- GeBi2Sb2S7 (space group P-3m1): DFT (LDA) elastic tensor component C44 37.60 GPa, Voigt-Reuss-Hill Poisson ratio ν_VRH 0.227
- ordered CdS0.25Te0.75 (space group P3m1): PET-OMat-S (machine-learned potential) elastic tensor component C44 11.97 GPa, Voigt-Reuss-Hill Poisson ratio ν_VRH 0.339, polycrystalline P-wave velocity 3.217 km s⁻¹, S-wave velocity of the polycrystalline material 1.586 km s⁻¹, elastic Debye temperature θD 164.2 K
- YAu4Ag2 (space group I4/mmm): PET-MAD-S 1.6 (machine-learned potential) elastic tensor component C44 15.50 GPa, Voigt-Reuss-Hill Poisson ratio ν_VRH 0.392, polycrystalline P-wave velocity 3.276 km s⁻¹, S-wave velocity of the polycrystalline material 1.379 km s⁻¹, elastic Debye temperature θD 172.6 K
- ordered InAs0.875Sb0.125 (space group R3): SevenNet-0 (machine-learned potential) elastic tensor component C44 17.98 GPa, Voigt-Reuss-Hill Poisson ratio ν_VRH 0.346, polycrystalline P-wave velocity 3.346 km s⁻¹, S-wave velocity of the polycrystalline material 1.622 km s⁻¹, elastic Debye temperature θD 179.3 K